## Ti3Zn6Si2Ge (C2/m)
DFT-HSE06 results
mean atomic volume: 14.4 A^3/atom

## Zn2HfO4 (C2/m)
MACE-MPA-0 (machine-learned potential) results
mean atomic volume: 13.2 A^3/atom